surface obtained by adding 13.5 F atoms per nm² to pristine Si(100) with tilted dimers in p(2×2) order, one impact of a neutral 50 eV Ar atom, 55° from the surface normal, b = 1.98 Å from F (1.0 Å above the top) and b = 0.81 Å from F (0.9 Å above the top), T_slab = 0 K, depth below the uppermost host atom, negative above by r²SCAN molecular dynamics (remark: one trajectory, not a mean) -> E_kin of the projectile at 0.8 fs 50.02 eV, E_kin of the projectile at 5 fs 49.96 eV, E_kin of the projectile at 9.2 fs 49.64 eV, E_kin of the projectile at 13.4 fs 48.90 eV, E_kin of the projectile at 17.7 fs 48.53 eV, E_kin of the projectile at 21.9 fs 48.50 eV
bare Cu(111), one impact of a neutral 50 eV Ar atom, incident at 30° from the normal, on a line that passes 0.44 Å from Cu at the top and 1.77 Å from Cu at the top, slab at 0 K, depths below the host's highest atom, negative above it by r²SCAN molecular dynamics (remark: one trajectory, not a mean) -> E_kin of the projectile at 0.8 fs 50.02 eV, E_kin of the projectile at 5 fs 49.96 eV, E_kin of the projectile at 9.2 fs 49.81 eV, E_kin of the projectile at 13.4 fs 49.20 eV, E_kin of the projectile at 17.7 fs 45.61 eV, E_kin of the projectile at 22.5 fs 15.40 eV
MoS2 in the monolayer limit, one impact of a neutral 50 eV Ar atom, polar angle of incidence 75°, impact parameters of 1.18 Å and 0.63 Å with respect to two first-layer S atoms, surface temperature 0 K, depth counted downward from the top host atom by r²SCAN molecular dynamics (remark: one trajectory, not a mean) -> E_kin of the projectile at 25.9 fs 49.63 eV, E_kin of the projectile at 30.1 fs 49.43 eV, E_kin of the projectile at 55.6 fs 46.54 eV, E_kin of the projectile at 61.7 fs 42.85 eV, E_kin of the projectile at 73.4 fs 44.66 eV, E_kin of the projectile at 95.6 fs 45.03 eV
bare monoclinic HfO2(-111), one impact of a neutral 25 eV Ar atom, incident at 75° from the normal, on a line that passes 1.67 Å from Hf 0.9 Å below the top and 1.94 Å from O 0.4 Å below the top, slab at 0 K, depths below the host's highest atom, negative above it by r²SCAN molecular dynamics (remark: the total energy wasn't well conserved; one trajectory, not a mean) -> E_kin of the projectile at 170.4 fs 23.48 eV
restructured amorphous Si3N4 with fluorine and NH, one impact of a neutral 25 eV He atom, incident along the surface normal, aim point 0.1 Å from the topmost Si, trajectory 0.69 Å from F (0.6 Å above the top) and 0.10 Å from Si (0.8 Å below the top), T = 0 K, depth measured down from the topmost host atom (negative above) by r²SCAN molecular dynamics (remark: one trajectory, not a mean; a learned potential made the glass) -> E_kin of the projectile at 11 fs 17.51 eV, E_kin of the projectile at 13.3 fs 15.78 eV, E_kin of the projectile at 23.9 fs 7.79 eV, E_kin of the projectile at 36.4 fs 10.95 eV, E_kin of the projectile at 44.9 fs 11.01 eV, E_kin of the projectile at 56.1 fs 11.02 eV
Mo(110)(2×1)-O at half-monolayer coverage, threefold-hollow sites, one impact of a neutral 15 eV Ar atom, along the surface normal, aimed 0.1 Å off the outermost atom (O), line of flight 0.10 Å from O located 1.1 Å above the top and 1.65 Å from Mo at the top, substrate at 0 K, depths positive below the host's highest atom, negative above by r²SCAN molecular dynamics (remark: one trajectory, not a mean) -> E_kin of the projectile at 94.7 fs 1.72 eV, E_kin of the projectile at 115.7 fs 1.83 eV, E_kin of the projectile at 136.7 fs 1.84 eV, E_kin of the projectile at 157.7 fs 1.82 eV
bare TiN(100), one impact of a neutral 50 eV Ar atom, incident at 55° from the normal, on a line that passes 1.89 Å from N at the top and 1.72 Å from Ti 0.2 Å below the top, slab at 0 K, depths below the host's highest atom, negative above it by r²SCAN molecular dynamics (remark: one trajectory, not a mean) -> E_kin of the projectile at 0.8 fs 50.03 eV, E_kin of the projectile at 5 fs 49.98 eV, E_kin of the projectile at 9.2 fs 49.95 eV, E_kin of the projectile at 13.4 fs 49.85 eV, E_kin of the projectile at 17.6 fs 49.40 eV, E_kin of the projectile at 21.8 fs 48.18 eV
a-SiO2 (free OH areal density 1.4 nm⁻²), one impact of a neutral 50 eV Ar atom, incident along the normal, aimed at a point 0.1 Å from the highest Si atom, on a line that passes 1.28 Å from O at the top and 1.96 Å from H 0.1 Å above the top, slab at 0 K, depths below the host's highest atom, negative above it by r²SCAN molecular dynamics (remark: one trajectory, not a mean; a learned potential made the glass) -> E_kin of the projectile at 32.6 fs 1.94 eV, E_kin of the projectile at 49.2 fs 3.30 eV, E_kin of the projectile at 64.8 fs 3.47 eV, E_kin of the projectile at 79.8 fs 3.49 eV
pristine W(100), one impact of a neutral 25 eV He atom, projectile launched perpendicular to the surface, aimed to miss one top-layer tungsten atom by 1.21 Å and another by 1.58 Å, 0 K target, depths taken from the highest host atom, negative above it by r²SCAN molecular dynamics (remark: one trajectory, not a mean) -> E_kin of the projectile at 12.8 fs 14.96 eV, E_kin of the projectile at 15.2 fs 15.07 eV, E_kin of the projectile at 54.7 fs 12.43 eV, E_kin of the projectile at 69.3 fs 1.15 eV, E_kin of the projectile at 106.1 fs 5.76 eV, E_kin of the projectile at 210.7 fs 2.49 eV